| Formula | Symmetry | Case | Theory | Result |
|---|---|---|---|---|
| tetragonal Mo2V | I4/mmm, No. 139 | neutral molybdenum monovacancy, 27-atom cell | r2SCAN | mean density of states in a window of roughly ±0.4 eV centred on E_F 0.716 states/eV per atom |
| tetragonal GaScY | P4/nmm, No. 129 | (100) surface, 8.5 Å film | PBEsol | mean density of states in a window of roughly ±0.2 eV centred on E_F 1.425 states/eV per atom |
| C54 TiSi2 | Fddd, No. 70 | silver incorporated on the silicon sublattice, 1 in 24 | BEEF-vdW | mean density of states in a window of roughly ±0.4 eV centred on E_F 0.448 states/eV per atom |
| HfPdSi | P-62m | (10-10) surface, 18.9 Å film | HISS | mean density of states in a window of roughly ±0.2 eV centred on E_F 0.224 states/eV per atom |
| hexagonal Sn4Rh6La | P-6m2, No. 187 | platinum incorporated on the rhodium sublattice (12-fold site), 1 in 18 | r2SCAN | mean density of states in a window of roughly ±0.4 eV centred on E_F 0.451 states/eV per atom |
| Y3GaSi3 | Imm2 | neutral Si vacancy (9-fold site), 35-atom cell | r2SCAN | mean density of states in a window of roughly ±0.4 eV centred on E_F 0.499 states/eV per atom |
| orthorhombic Sn5Si7 | Pmm2, No. 25 | cobalt incorporated on the silicon sublattice (site 3 of 7), 1 in 14 | r2SCAN | lattice parameter a 4.075 Å; b-axis length 4.194 Å; c lattice constant 17.77 Å; mean distance between the dopant and its 4 nearest neighbours 2.366 Å; change in average atomic volume -1.812 % |
| monoclinic CoZrScSi2 | C2/m, No. 12 | - | r2SCAN | shortest interatomic distance 2.248 Å |